Simulation summary

r2SCAN-L gives NbW2AgAl5 (C2, monoclinic) a near-Fermi-level density of states (DOS, window half-width ≈ 0.2 eV) of 0.531 states/eV per atom.

hybrid DFT (HSE06) gives Y2PN2 (I4/mmm, tetragonal) a near-Fermi-level density of states (DOS, window half-width ≈ 0.2 eV) of 0.356 states/eV per atom.